First-principles data

With sX-LDA, we obtain for Br1 Ca2 N1 (R-3m) a calculated VBM–CBM gap of 3.17 eV.
Calculations on C1 Si3 (Imm2) (in the Ge$_3$C lattice) with DFT-r2SCAN yield a DOS within ~0.2 eV of E$_F$ of 0.071 states/eV per atom.
With DFT-HSE06, we obtain for As1 Fe1 O4 (I4$_1$md) (remark: doubtful: the run may have ended in a false, metastable or unconverged electronic or spin state) a calculated VBM–CBM gap of 3.02 eV.
With DFT-PBEsol, we obtain for BaCaCu2Si2 (P-3m1) a bulk elastic modulus of 63 GPa.
Calculations on Na3 S1 Se3 Ta1 (R3m) (in the Ag$_3$TaSSe$_3$ lattice) with HLE16 yield an orientationally averaged electronic relative permittivity ε$_r$,∞ of 2.817, a directionally averaged long-wavelength refractive index of 1.679 and a signed birefringence (n$_ε$ − n$_ω$) of -0.049.
With PET-OMAD-S (machine-learned potential), we obtain for ordered RbBr$_{0.5}$I$_{0.5}$ (R-3m) a lowest ω$_{opt}$(Γ) (< 0 if imaginary) of 54.94 cm^-1.
With DFT-HSE06, we obtain for Al1 N3 Sc2 (C2/m) (applied [010]–[100] shear of +1.5%) a calculated VBM–CBM gap of 1.39 eV.
Calculations on Al1 B1 In2 Sb4 (Pm) with DFT (LDA) yield a calculated VBM–CBM gap of 0.00 eV.
Calculations on Rb1 Rh1 Te2 (R-3m) (in the KRhTe$_2$ lattice) with M06-HF yield a calculated VBM–CBM gap of 5.27 eV.
With MS1, we obtain for Mn3CuN (P-4m2) a net spin moment of 0.00 μ_B/atom.
Calculations on Br1 Ca2 Cl1 H2 O2 (P3m1) with DFT-r2SCAN yield an E$_f$ of -2.29 eV atom⁻¹.
Calculations on Tl2SeSO5 (P1) (on the lattice of Cs2SeSO5) with DFT-HSE06 yield an average nearest-neighbor distance ⟨d$_{NN}$⟩ of 1.830 Å and a mean distance between the Tl site and its first-shell neighbors of 3.187 Å.
With r2SCAN+rVV10, we obtain for Al3 Au5 Pd1 Zr3 (Imm2) an E$_f$ of -0.63 eV atom⁻¹.
Calculations on In1 Ta2 (I4/mmm) (in the V$_2$In lattice) with DFT-r2SCAN yield a DOS within ~0.2 eV of E$_F$ of 0.561 states/eV per atom and a ⟨v$_F$⟩ of 4.637 10⁵ m/s.
Calculations on Bi2 N1 (I4$_1$/amd) with DFT (LDA) yield an E$_f$ of 0.55 eV atom⁻¹.
With DFT-PBEsol, we obtain for ordered KCd$_{0.5}$Hg$_{0.5}$Sb (P-6m2) a volume per atom of 33.8 A^3/atom.